Computed values

Q: What does RPBE give for Cl on the Si sublattice at the Σ5 (210)[001] symmetric tilt GB of NiSi2 with the fluorite structure (1 solute atom per 1.30 nm²) (remark: not checked against measurements)?
A: The segregation energy from a substitutional site in bulk NiSi2 (negative if bound) (most stable site) is -1.76 eV.